Calculated properties

Cd2AsBr, 2D sheet, uniaxially strained in-plane by +1.6%, normal to a shortest lattice vector
functional: PET-OMat-S (machine-learned potential)
energy relative to the unstrained cell: 0.951 meV/atom
uniaxial stress, positive in tension: 0.437 N/m

orthorhombic Si2CN4 (Aea2), (001) biaxial strain, ε = +3.6%
functional: MACE-MPA-0 (machine-learned potential)
energy relative to the unstrained cell: 42.87 meV/atom
mean in-plane stress, positive in tension: 13.24 GPa

orthorhombic ordered Sr0.5Ca0.5CO3 (Pmc21), (001) biaxial strain, ε_∥ = +2.25%, ε_⊥ = 0
functional: CHGNet 0.3.0 (machine-learned potential)
energy relative to the unstrained cell: 5.231 meV/atom
mean in-plane stress, positive in tension: 2.835 GPa

wurtzite SiGe (P63mc), +3.6% biaxial strain in the (0001) plane, other dimensions held
functional: r2SCAN
energy relative to the unstrained cell: 34.88 meV/atom
mean in-plane stress, positive in tension: 6.855 GPa

rhombohedral ordered AlP0.5Sb0.375As0.125 (R3m), (0001) biaxial strain, ε = -1.5%
functional: PET-OMAD-S (machine-learned potential)
energy relative to the unstrained cell: 4.674 meV/atom
mean in-plane stress, positive in tension: -2.104 GPa

monoclinic ordered Sn0.5Ge0.5Te (C2/m), (100) biaxial strain, ε_∥ = +1.5%, ε_⊥ = 0
functional: PET-MAD-S 1.6 (machine-learned potential)
energy relative to the unstrained cell: 3.067 meV/atom
mean in-plane stress, positive in tension: 1.058 GPa

FePtNi6 (P4/mmm), +1% biaxial strain in the (110) plane
functional: SevenNet-l3i5 (machine-learned potential)
energy relative to the unstrained cell: 2.574 meV/atom
mean in-plane stress, positive in tension: 3.592 GPa

tetragonal Co6PdGaN2 (P4/mmm), under +3% shear between [110] and [001]
functional: MACE-MPA-0 (machine-learned potential)
energy relative to the unstrained cell: 1.808 meV/atom
shear stress: 1.874 GPa

trigonal AlBNP (P3m1), (0001) biaxial strain, ε = +2%
functional: PBE
energy relative to the unstrained cell: 11.52 meV/atom
mean in-plane stress, positive in tension: 7.760 GPa

rhombohedral ordered Sn0.5Ge0.5Se (R-3m), (0001) biaxial strain, ε = -1%
functional: PBEsol
energy relative to the unstrained cell: 1.527 meV/atom
mean in-plane stress, positive in tension: -0.956 GPa

hexagonal Mo3CrN4 (P-6m2), (0001) biaxial strain, ε_∥ = +1.6%, ε_⊥ = 0
functional: SevenNet-0 (machine-learned potential)
energy relative to the unstrained cell: 9.981 meV/atom
mean in-plane stress, positive in tension: 9.380 GPa

trigonal ordered Cd0.125Zn0.875S (P3m1), under +3.6% shear between [0001] and [1-100]
functional: r2SCAN
energy relative to the unstrained cell: 2.157 meV/atom
shear stress: 0.945 GPa

trigonal Al3P2As (P3m1), (10-10) biaxial strain, ε = +1.5%
functional: PET-MAD-S 1.6 (machine-learned potential)
energy relative to the unstrained cell: 4.778 meV/atom
mean in-plane stress, positive in tension: 2.301 GPa

rhombohedral ordered Sn0.5Ge0.5S0.25Se0.75 (R-3m), (0001) biaxial strain, ε_∥ = +2.4%, ε_⊥ = 0
functional: LDA
energy relative to the unstrained cell: 10.83 meV/atom
mean in-plane stress, positive in tension: 3.165 GPa

monoclinic ordered GeS0.25Se0.75 (Pm), +2% [100] uniaxial strain
functional: r2SCAN+rVV10
energy relative to the unstrained cell: 0.546 meV/atom
uniaxial stress, positive in tension: 0.462 GPa

trigonal FeCoNi (P3m1), +2% [0001] uniaxial strain
functional: MEAM (force field)
energy relative to the unstrained cell: 3.536 meV/atom
uniaxial stress, positive in tension: 5.001 GPa

rhombohedral CaTi4S8 (R-3m), -2% [11-20] uniaxial strain
functional: PET-OMat-S (machine-learned potential)
energy relative to the unstrained cell: 2.882 meV/atom
uniaxial stress, positive in tension: -2.214 GPa

Cu2O (R-3m), +1.2% uniaxial strain along [1-100]
functional: PET-OMAD-S (machine-learned potential)
energy relative to the unstrained cell: 0.053 meV/atom
uniaxial stress, positive in tension: 0.058 GPa

CsLuS2O8 (C2/m), +0.5% biaxial strain in the (100) plane
functional: MACE-MPA-0+D3(BJ) (machine-learned potential)
energy relative to the unstrained cell: 0.163 meV/atom
mean in-plane stress, positive in tension: 0.284 GPa

tetragonal NbAs (niobium arsenide) (I41md), +1.2% [001] uniaxial strain
functional: PBEsol
energy relative to the unstrained cell: 1.147 meV/atom
uniaxial stress, positive in tension: 1.901 GPa

YSc3In3N7 (I4mm), +3.6% shear strain between [110] and [001]
functional: PBE
energy relative to the unstrained cell: 6.510 meV/atom
shear stress: 4.574 GPa

CsRbSn2Br6 (P4/mmm), +1% biaxial strain in the (100) plane
functional: PBE
remark: doubtful
energy relative to the unstrained cell: 1.086 meV/atom

FePdNi2 (Pmm2), +1.5% shear strain between [010] and [100]
functional: EAM (force field)
energy relative to the unstrained cell: 0.724 meV/atom
shear stress: 1.265 GPa

monoclinic LiAgGeS3 (P21), (001) biaxial strain, ε = +1%
functional: revPBE+D3(BJ)
energy relative to the unstrained cell: 0.687 meV/atom
mean in-plane stress, positive in tension: 0.550 GPa